DFT results

[optB88-vdW] (010)-oriented LuO2 surface in C2/m, No. 12, slab thickness = 7.1 Å (remark: doubtful: it includes the strain energy of another functional's geometry): surface energy γ = 1.7 J m-2
[PET-OMat-S+D3(BJ) (machine-learned potential)] (110)-oriented ZrRuIrAl surface in F-43m, No. 216, slab thickness = 6.6 Å: surface energy γ = 2.8 J m-2
[PBEsol] (100)-oriented CaYIr2Ga surface in Imm2, No. 44, slab thickness = 10.1 Å: surface energy γ = 1.4 J m-2
[LDA] (010)-oriented CaZnAs surface in C2/m, No. 12, slab thickness = 4.2 Å (remark: doubtful: it includes the strain energy of another functional's geometry): surface energy γ = 0.8 J m-2
[PBEsol] Sc3Pt2 in P-3m1, (10-10) surface, 3.9 Å film: surface energy γ = 1.8 J m-2
[PBEsol] (110)-oriented Au2Al surface in Fm-3m, No. 225, slab thickness = 4.2 Å: surface energy γ = 1.0 J m-2
[r2SCAN] (11-20)-oriented MgCd3S2Se2 surface in R3m, No. 160, slab thickness = 4.2 Å: surface energy γ = 0.4 J m-2
[HSE06] Pt2AgTe3 in P-3m1, (0001) surface, 15.5 Å film (remark: doubtful: it includes the strain energy of another functional's geometry): surface energy γ = 0.1 J m-2
[vdW-DF-C09] (100)-oriented LaCuS2 surface in Pnma, No. 62, slab thickness = 7.2 Å (remark: doubtful: it includes the strain energy of another functional's geometry): surface energy γ = 0.7 J m-2
[mBEEF] RhO2 in Pa-3, (110) surface, 5.1 Å film (remark: doubtful: it includes the strain energy of another functional's geometry): surface energy γ = 1.7 J m-2
[MS-PBEl] (010)-oriented Hf2ZrTiN2 surface in Amm2, No. 38, slab thickness = 3.7 Å (remark: doubtful: it includes the strain energy of another functional's geometry): surface energy γ = 2.3 J m-2
[r2SCAN] V5Ru2 in C2/m, (100) surface, 13.9 Å film: surface energy γ = 3.4 J m-2
[PBEsol] (100)-oriented CaRhCoP2 surface in I-4m2, No. 119, slab thickness = 3.9 Å: surface energy γ = 1.5 J m-2
[LDA] (001)-oriented rock-salt americium monophosphide surface, slab thickness = 11.2 Å: surface energy γ = 1.0 J m-2
[r2SCAN+rVV10+SOC] (010)-oriented Mg5CdS6 surface in C2/m, No. 12, slab thickness = 16.6 Å (remark: doubtful: it includes the strain energy of another functional's geometry): surface energy γ = 1.2 J m-2
[MS-B86bl] (100)-oriented NiBiTe surface in Pmn2_1, No. 31, slab thickness = 11.9 Å (remark: doubtful: it includes the strain energy of another functional's geometry): surface energy γ = 0.6 J m-2